First-principles data

KBaP (space group F4̄3m, No. 216); DFT-LDA; K0: 33 GPa
ZrCu₃S₄ (space group P4̄3m, No. 215); r²SCAN; K0: 33 GPa